DFT results

Sr2RhPdGa4 in Amm2, no. 38 was studied in r2SCAN meta-GGA, where its L* value equals 78, its CIELAB a* (+ red, − green) equals 6, its b* coordinate in CIELAB colour space equals 14 and its chroma C* equals 16.
Within r2SCAN meta-GGA, La2Ir3CuSb4 in P-4m2 is found to have a L* value of 69, a CIELAB a* (+ red, − green) of 1, a b* coordinate in CIELAB colour space of -2 and a chroma C* of 2.
Within r2SCAN meta-GGA, Mg2CuIn8 in P4/mmm, no. 123 is found to have a L* value of 95, a CIELAB a* (+ red, − green) of 0.00, a b* coordinate in CIELAB colour space of 0.00 and a chroma C* of 0.00.
Mg6InSn2 in Immm, no. 71 was studied in r2SCAN meta-GGA, where its L* value equals 92, its CIELAB a* (+ red, − green) equals -2, its b* coordinate in CIELAB colour space equals -2 and its chroma C* equals 3.
Within r²SCAN+U, NiAsO2 in R-3m is found to have a L* value of 75, a CIELAB a* (+ red, − green) of 0.00, a b* coordinate in CIELAB colour space of 10 and a chroma C* of 10.
Within r²SCAN+rVV10, Y6GaTe3S2 in C2/m is found to have a L* value of 63, a CIELAB a* (+ red, − green) of 3, a b* coordinate in CIELAB colour space of 5 and a chroma C* of 5.
Within r2SCAN meta-GGA, TaRuZn in Cmcm, no. 63 is found to have a L* value of 74, a CIELAB a* (+ red, − green) of 0.00, a b* coordinate in CIELAB colour space of -2 and a chroma C* of 3.
Within r2SCAN meta-GGA, Fe3Ir4 in I4/mmm, no. 139 is found to have a L* value of 86, a CIELAB a* (+ red, − green) of 0.00, a b* coordinate in CIELAB colour space of 2 and a chroma C* of 2.
Within r2SCAN meta-GGA, V4Mo2Cr3 in P-3m1 is found to have a L* value of 82, a CIELAB a* (+ red, − green) of 0.00, a b* coordinate in CIELAB colour space of 2 and a chroma C* of 2.
YbNiIn4 in Cmcm, no. 63 was studied in r2SCAN meta-GGA, where its L* value equals 84, its CIELAB a* (+ red, − green) equals 0.00, its b* coordinate in CIELAB colour space equals 2 and its chroma C* equals 2.
Within r2SCAN meta-GGA, MgCoNi in Imma is found to have a L* value of 84, a CIELAB a* (+ red, − green) of 0.00, a b* coordinate in CIELAB colour space of 5 and a chroma C* of 5.
Ba2Pt6SnGe in C2/m, no. 12 was studied in r2SCAN meta-GGA, where its L* value equals 78, its CIELAB a* (+ red, − green) equals 0.00, its b* coordinate in CIELAB colour space equals 0.00 and its chroma C* equals 0.00.
Ca2Pd4Sn3As in P-4m2, no. 115 was studied in r2SCAN meta-GGA, where its L* value equals 83, its CIELAB a* (+ red, − green) equals -1, its b* coordinate in CIELAB colour space equals 24 and its chroma C* equals 24.
Ni2SnAs in Pmmn, no. 59 was studied in r2SCAN meta-GGA, where its L* value equals 78, its CIELAB a* (+ red, − green) equals 2, its b* coordinate in CIELAB colour space equals 11 and its chroma C* equals 11.
Within r2SCAN meta-GGA, HfNbAl2 in P4/mmm is found to have a L* value of 75, a CIELAB a* (+ red, − green) of 6, a b* coordinate in CIELAB colour space of 2 and a chroma C* of 6.
NbFe4B2 in Cmmm, no. 65 was studied in r2SCAN meta-GGA, where its L* value equals 80, its CIELAB a* (+ red, − green) equals 0.00, its b* coordinate in CIELAB colour space equals 4 and its chroma C* equals 4.
CaPtAl3 in Pnma, no. 62 was studied in r2SCAN meta-GGA, where its L* value equals 77, its CIELAB a* (+ red, − green) equals 0.00, its b* coordinate in CIELAB colour space equals 4 and its chroma C* equals 4.
Within r2SCAN meta-GGA, Sr2Au3Zn4Ga in P-4m2, no. 115 is found to have a L* value of 88, a CIELAB a* (+ red, − green) of -1, a b* coordinate in CIELAB colour space of 0.00 and a chroma C* of 1.
Tl3RhO3 in P21/m was studied in r²SCAN+rVV10, where its L* value equals 63, its CIELAB a* (+ red, − green) equals 0.00, its b* coordinate in CIELAB colour space equals -1 and its chroma C* equals 1.
Within r2SCAN meta-GGA, Ta3Rh in P4/mmm is found to have a L* value of 82, a CIELAB a* (+ red, − green) of -1, a b* coordinate in CIELAB colour space of 7 and a chroma C* of 7.
Within r2SCAN meta-GGA, SrIr2Al2 in P4/nmm, no. 129 is found to have a L* value of 80, a CIELAB a* (+ red, − green) of 0.00, a b* coordinate in CIELAB colour space of 1 and a chroma C* of 1.
Within r2SCAN meta-GGA, Y4Ir3Pd in P4/mmm, no. 123 is found to have a L* value of 75, a CIELAB a* (+ red, − green) of 5, a b* coordinate in CIELAB colour space of 16 and a chroma C* of 16.
NbZn5 in Cmmm, no. 65 was studied in r2SCAN meta-GGA, where its L* value equals 75, its CIELAB a* (+ red, − green) equals 1, its b* coordinate in CIELAB colour space equals 3 and its chroma C* equals 3.
Within r2SCAN meta-GGA, UMn2Ge2 in I4/mmm, no. 139 is found to have a L* value of 74, a CIELAB a* (+ red, − green) of 0.00, a b* coordinate in CIELAB colour space of 3 and a chroma C* of 3.
Ca2Pt4GeSi3 in P-4m2, no. 115 was studied in r2SCAN meta-GGA, where its L* value equals 83, its CIELAB a* (+ red, − green) equals 0.00, its b* coordinate in CIELAB colour space equals 13 and its chroma C* equals 13.
Pd4Pt in R-3m, no. 166 was studied in r2SCAN meta-GGA, where its L* value equals 88, its CIELAB a* (+ red, − green) equals 2, its b* coordinate in CIELAB colour space equals 2 and its chroma C* equals 3.
Within r2SCAN meta-GGA, Y2NiCu in Amm2, no. 38 is found to have a L* value of 80, a CIELAB a* (+ red, − green) of -2, a b* coordinate in CIELAB colour space of 5 and a chroma C* of 5.
Within r2SCAN meta-GGA, ScTaRu2 in Pmma, no. 51 is found to have a L* value of 78, a CIELAB a* (+ red, − green) of 0.00, a b* coordinate in CIELAB colour space of 1 and a chroma C* of 1.
Ni3PtSi4 in Pm, no. 6 was studied in r2SCAN meta-GGA, where its L* value equals 75, its CIELAB a* (+ red, − green) equals -2, its b* coordinate in CIELAB colour space equals 1 and its chroma C* equals 3.
Mg2InBi2 in P21/m was studied in r²SCAN+rVV10, where its L* value equals 80, its CIELAB a* (+ red, − green) equals 0.00, its b* coordinate in CIELAB colour space equals -3 and its chroma C* equals 3.
Within r2SCAN meta-GGA, Mg5Au4In in P4/mmm is found to have a L* value of 95, a CIELAB a* (+ red, − green) of 1, a b* coordinate in CIELAB colour space of 2 and a chroma C* of 2.
Within r2SCAN meta-GGA, Hf2Zn2Ga in C2/m, no. 12 is found to have a L* value of 75, a CIELAB a* (+ red, − green) of -1, a b* coordinate in CIELAB colour space of 5 and a chroma C* of 5.